DFT results

SevenNet-0 (machine-learned potential) gives rock-salt InN (ε_biax = +1.5% in the (001) plane, all other strains zero) a strain energy of 6.254 meV atom⁻¹ and an average of the two in-plane principal stresses (tension taken as positive) of 4.897 GPa.

GFN1-xTB (tight binding) gives Ge3Si (C2/m) ((100) in-plane biaxial strain of -0.8%) a strain energy of 1.449 meV atom⁻¹ and an average of the two in-plane principal stresses (tension taken as positive) of -1.223 GPa.

PBE predicts that Pb2HfNbO6 (P4/mmm) (+1% uniaxial strain along [001], other dimensions held) (remark: doubtful: it includes the strain energy of another functional's geometry) has a strain energy of -3.668 meV atom⁻¹.

MACE-MPA-0 (machine-learned potential) gives 24R-SiC (R3m) (+3.6% biaxial strain in the (0001) plane) a strain energy of 46.01 meV atom⁻¹ and an average of the two in-plane principal stresses (tension taken as positive) of 18.04 GPa.

SCAN predicts that MgZn3O4 (Pmm2) ((001) in-plane biaxial strain of -1.5%) has a strain energy of 1.640 meV atom⁻¹ and an average of the two in-plane principal stresses (tension taken as positive) of -1.419 GPa.

MACE-MPA-0 (machine-learned potential) predicts that TiGeSiO6 (P2) (-3.6% [001] uniaxial strain, lateral dimensions fixed) has a strain energy of 8.916 meV atom⁻¹ and a uniaxial tensile stress (negative in compression) of -4.688 GPa.

PBE gives LaFe3Si2 (P6/mmm) ((0001) in-plane biaxial strain of +2.4%) (remark: doubtful) a strain energy of 10.90 meV atom⁻¹.

LDA gives FeCoPt2B4 (Pm) ((100) in-plane biaxial strain of +1.6%) a strain energy of 4.944 meV atom⁻¹ and an average of the two in-plane principal stresses (tension taken as positive) of 5.233 GPa.

r2SCAN gives a two-dimensional crystal of WS2 (biaxial in-plane strain ε = +1%) a strain energy of 3.219 meV atom⁻¹ and a mean in-plane 2D stress (positive = tensile) of 1.847 N/m.

PBEsol predicts that Al4As3Sb (Cm) ((010) in-plane biaxial strain of +4.5%) has a strain energy of 39.88 meV atom⁻¹ and an average of the two in-plane principal stresses (tension taken as positive) of 5.572 GPa.

PET-OMAD-S (machine-learned potential) gives PbCd5Se6 (P3m1) ((0001) in-plane biaxial strain of +2.4%) a strain energy of 7.156 meV atom⁻¹ and an average of the two in-plane principal stresses (tension taken as positive) of 1.567 GPa.

PET-OMAD-S (machine-learned potential) gives Ni2Cu3 (I4/mmm) (+3% [110] uniaxial strain, lateral dimensions fixed) a strain energy of 6.299 meV atom⁻¹ and a uniaxial tensile stress (negative in compression) of 6.070 GPa.